formula  symmetry  method  V/N [Å³ per atom]
tetragonal silver cadmium aluminum selenide (AgCd2AlSe4)  #121  N12  26